DFT results

- NaBi2NbO6 (P2_1/c, monoclinic): r2SCAN field gradient Vzz (Na) 0.61 ×10²¹ V/m², field gradient's asymmetry (Na) 0.73, quadrupole coupling size (Na) 1.55 MHz, highest NQR line (Na) 0.838 MHz, field gradient Vzz (Bi) 19.9 ×10²¹ V/m², field gradient's asymmetry (Bi) 0.36
- SrSn(SO4)2 (P-3, trigonal): r2SCAN field gradient Vzz (Sr) -6.96 ×10²¹ V/m², field gradient's asymmetry (Sr) 0.00, quadrupole coupling size (Sr) 51.4 MHz, highest NQR line (Sr) 8.56 MHz, field gradient Vzz (Sn) -3.89 ×10²¹ V/m², field gradient's asymmetry (Sn) 0.00